Simulation summary

| Crystal | Space group | System | Method | Remark | Result |
|---|---|---|---|---|---|
| Pb3Ca5 | P63/mcm | Ag replacing Pb, 1 of 12 replaced | HSE12s | - | density of states N(E) averaged over approximately EF ± 0.4 eV 0.407 states/eV per atom |
| Cu11CaSi | P-1 | neutral Cu vacancy (next to 8 Cu and 2 Si), 26-atom supercell, referenced to the pure elements | LDA | doubtful: it includes the strain energy of another functional's geometry | E_form 1.49 eV |
| AlWMoTa | I4/mmm | - | HSEsol | - | density of states N(E) averaged over approximately EF ± 0.4 eV 0.624 states/eV per atom; Hill-averaged shear modulus GH 68.69 GPa; E_VRH 186.3 GPa; frequency of the highest optical mode at Γ in the computed cell 331.9 cm^-1; Poisson's ratio from the Hill-averaged bulk and shear moduli 0.356; aggregate compressional wave velocity VP 4.905 km s⁻¹ |
| Zr2Si | I4/mcm | Ru substituting for Si, 1 in 8 | optB88-vdW | doubtful: it includes the strain energy of another functional's geometry | ΔE_sub 1.50 eV |
| CrTa2B2 | P4/mbm | C replacing B, 1 of 12 replaced | HSE06 | - | density of states N(E) averaged over approximately EF ± 0.4 eV 0.176 states/eV per atom |
| CuAgY | I4mm | - | PET-OMAD-S (machine-learned potential) | without LO-TO splitting | highest-frequency Γ mode without LO–TO splitting 192 cm^-1 |
| Pt2La2PAsO2 | P4mm | - | MACE-MPA-0 (machine-learned potential) | - | volume per atom 18.0 Å³ per atom |
| Ni9AgAu2C3 | P-3m1 | - | PBEsol | - | volume per atom 10.9 Å³ per atom |
| AlBa2LiS4 | P21/m | Cl replacing S (site 1 of 3), 1 of 16 replaced | HSE06 | doubtful: it includes the strain energy of another functional's geometry | ΔE_sub 1.15 eV |
| thallium(I) nitrite | P3121 | - | rSCAN | - | me* 1.05 mₑ |
| Al5P3As2 | C2 | (100) surface, 17.6 Å film | HISS | doubtful: it includes the strain energy of another functional's geometry | E_surf 1.72 J/m2 |
| WMoNb2Se8 | Pm | - | rev-vdW-DF2 | - | formation energy from the elements -0.74 eV/atom |